DFT results

With transition-state theory on optB88-vdW//r2SCAN+rVV10, we obtain for the reaction [C4H10O2Si]H* + Hf(NMe2)4 → [C4H10O2Si]Hf(NMe2)3* + HNMe2 (Hf(NMe2)4 = tetrakis(dimethylamido)hafnium) at a full inhibitor layer of butyltrihydroxysilane (bound by Si(nBu)(OH)3 + H* → SiC4H11O2* + H2O; 2.8 per nm²) on amorphous SiO2 surface bearing 4.1 OH groups per nm² (1.45 nm² periodic slab, gas held at 10 Pa) (remark: not checked against measurements; an upper limit; one patch of a glass that a learned potential made; the slab has a lower form; with estimated vibrations) a Arrhenius activation energy of desorption of the gaseous product (250 °C) of 0.62 eV, a log10 of the rate constant of desorption of the gaseous product in s⁻¹ (250 °C) of 10.8 and a log10 of the reaction probability per collision (250 °C) of 0.0.